Simulation summary

h-boron nitride in P63/mmc, No. 194, pair made of the N vacancy and B-site C, experimental lattice parameters, charge state 0, Cs symmetry | PBEsol | mean distance from C to 2 N neighbours (for the defect's C) 1.385 Å